Computed values

| Crystal | Symmetry | Theory | Result |
|---|---|---|---|
| rhombohedral BaIr2Co | R3m | DFT (r2SCAN) | density 10.51 g/cm³; mean distance to the closest neighbouring atom 2.652 Å; unit cell dimension a 4.348 Å; c 16.81 Å; average nearest-neighbor distance at the 6-coordinate Co site 2.544 Å |
| tetragonal Zr2AuAg | I4/mmm | DFT (PBEsol) | density 10.73 g/cm³; mean distance to the closest neighbouring atom 2.983 Å; unit cell dimension a 4.237 Å; c 8.402 Å; average nearest-neighbor distance at the 12-coordinate Ag site 2.988 Å |
| cubic YSc3S4 | Pm-3m | DFT (PBEsol) | density 4.050 g/cm³; mean distance to the closest neighbouring atom 2.623 Å; unit cell dimension a 5.246 Å; average distance between Y and its 6 nearest neighbours 2.623 Å; average distance between Sc and its 6 nearest neighbours 2.623 Å |
| cubic Hf4O | Pm-3m | DFT (r2SCAN) | density 13.37 g/cm³; mean distance to the closest neighbouring atom 2.432 Å; unit cell dimension a 4.492 Å; average nearest-neighbor distance at the 6-coordinate O site 2.246 Å |
| cubic Rb3TeF | Pm-3m | DFT (r2SCAN) | density 3.965 g/cm³; mean distance to the closest neighbouring atom 2.992 Å; unit cell dimension a 5.526 Å; average nearest-neighbor distance at the 2-coordinate Rb site 2.763 Å |
| trigonal WNbC | P-3m1 | DFT (r2SCAN) | density 12.07 g/cm³; mean distance to the closest neighbouring atom 2.146 Å; unit cell dimension a 3.096 Å; c 9.572 Å; average nearest-neighbor distance at the 3-coordinate Nb site 2.176 Å |
| tetragonal LaZnN | P42/mmc | DFT (r2SCAN) | density 6.623 g/cm³; mean distance to the closest neighbouring atom 2.189 Å; unit cell dimension a 3.918 Å; c 7.130 Å; average nearest-neighbor distance at the 2-coordinate Zn site 1.959 Å |
| CdCu2SiSe4 | I-42m | DFT (r2SCAN) | density 5.409 g/cm³; mean distance to the closest neighbouring atom 2.378 Å; unit cell dimension a 5.735 Å; c 10.89 Å; average nearest-neighbor distance at the 4-coordinate Cd site 2.664 Å |
| cubic Sc4NiPt3Sb4 | P-43m | DFT (r2SCAN) | density 8.724 g/cm³; mean distance to the closest neighbouring atom 2.689 Å; unit cell dimension a 6.295 Å; average distance between Pt and its 8 nearest neighbours 2.743 Å; average distance between Ni and its 8 nearest neighbours 2.675 Å |
| NaGaSnO4 | I-4 | hybrid DFT (HSE06) | density 4.009 g/cm³; mean distance to the closest neighbouring atom 1.929 Å; unit cell dimension a 5.301 Å; c 8.120 Å; average nearest-neighbor distance at the 4-coordinate Sn site 1.949 Å |
| orthorhombic WTaGe2Si2 | Amm2 | DFT (r2SCAN) | density 10.63 g/cm³; mean distance to the closest neighbouring atom 2.673 Å; unit cell dimension a 4.663 Å; unit-cell edge length b 4.668 Å; c 8.124 Å; average nearest-neighbor distance at the 10-coordinate Ta site 2.696 Å |
| rhombohedral Al3B2As4Sb | R3m | DFT (r2SCAN) | density 4.272 g/cm³; mean distance to the closest neighbouring atom 2.274 Å; unit cell dimension a 3.837 Å; c 47.93 Å; average nearest-neighbor distance at the 4-coordinate Al site 2.457 Å |